At the r2SCAN+SOC level, potassium rhodizonate (KC3O3) (remark: The undoped crystal's own electrons and holes change the coefficient by 10 μV/K or more up to 10¹⁸ per cm³ at 900 K, and the second set's often at heavier doping and lower temperature too. Those values hang on the gap, and on giving electrons and holes the same relaxation time. r2SCAN usually makes a gap too narrow. HSE06 gives these bands a gap of 1.79 eV; The holes are so heavy that they may hop rather than move in bands, which the calculation assumes) shows an a-axis Seebeck coefficient αa (undoped, T = 900 K) of 136 μV K⁻¹, an intrinsic b-axis thermopower at 900 K of 43 μV K⁻¹ and an intrinsic Scc(900 K) of -105 μV K⁻¹.
According to r²SCAN, ZnSe2O5 (space group Pbcn) (at 300 K) has a phonon frequency below which 50% of the heat is carried for a grain size of 100 nm of 55 cm^-1 and a phonon frequency below which 90% of the heat is carried for a grain size of 100 nm of 188 cm^-1.